According to r2SCAN meta-GGA, Si (Fd-3m) doped with 0.781 at.% substitutional B (3.9×10²⁰ cm⁻³) (neutral dopants in a periodic supercell, undoped r2SCAN lattice parameters) (remark: not checked against measurements) has a calculated lattice-strain component of ΔEg upon doping of -0.012 eV. According to r2SCAN meta-GGA, GaAs (F-43m) with Ge on 3.7% of the As sites (8.1×10²⁰ cm⁻³) (periodic array of neutral dopants, at the undoped r2SCAN lattice) (remark: not checked against measurements) has a calculated lattice-strain component of ΔEg upon doping of -0.007 eV. At the r2SCAN meta-GGA level, heavily doped GaAs (F-43m) with 3.12% substitution of As by S ([S] = 6.9×10²⁰ cm⁻³) (neutral dopants in a periodic supercell, undoped r2SCAN lattice parameters) (remark: not checked against measurements; rough, as the carriers share unlike valleys) shows a calculated lattice-strain component of ΔEg upon doping of -0.026 eV. According to r2SCAN meta-GGA, Ge (Fd-3m) with Bi on 1.85% of the Ge sites (8.1×10²⁰ cm⁻³) (periodic array of neutral dopants, at the undoped r2SCAN lattice) (remark: not checked against measurements; rough, as the carriers share unlike valleys) has a calculated lattice-strain component of ΔEg upon doping of -0.062 eV. According to r2SCAN meta-GGA, Si (Fd-3m) doped with 1.85 at.% substitutional Sn (9.2×10²⁰ cm⁻³) (neutral dopants in a periodic supercell, undoped r2SCAN lattice parameters) (remark: not checked against measurements) has a calculated lattice-strain component of ΔEg upon doping of 0.019 eV.